Simulation summary

| formula | space group | method | result |
|---|---|---|---|
| MgZr2N3 | Pnma, no. 62 | DFT (r2SCAN) | nearest neighbours (Zr–N) 2.23 Å; nearest neighbours (Mg–N) 2.24 Å |
| Ba2Ni3F10 | C2/m | r2SCAN+U | net magnetic moment 0.0 μB/atom |